DFT results

We ran WC on the (001) facet of molybdenum iron boride MoFe2B4 [#71] (film thickness 12.5 Å) and found that its work function is 4.31 eV.
When the (110) facet of iron cobalt nickel boride FeCo2NiB2 [#42] (film thickness 7.2 Å) is calculated with optB86b-vdW, the work function is 4.85 eV.
We ran DFT-PBE on the (010) facet of strontium zinc silicide SrZn2Si2 [#44] (film thickness 6.6 Å) and found that its work function is 3.72 eV.
We ran DFT-PBE on a (001) slab of LaC2 (lanthanum dicarbide) (around 13 angstroms thick, outermost carbon swapped out for germanium) and found that its work function is 4.99 eV.
When the (11-20) facet of intermetallic Y4AgHg2In [#166] (film thickness 5.2 Å) is calculated with DFT-PBEsol, the work function is 3.49 eV.
When the (100) surface of CoNi2Si6 [Immm] (5.6 Å film) is calculated with DFT-r2SCAN, the work function is 4.97 eV.
We ran DFT-PBE on the (010) facet of Pd2GeSi [#26] (film thickness 18.8 Å) and found that its work function is 4.30 eV.
We ran optB88-vdW on the (11-20) surface of SiC [P3m1] (6.2 Å film) and found that its work function is 5.11 eV. When SiC (phase not stated) is measured, the work function is 3.5 eV (apparent (Richardson) work function, thermionic emission).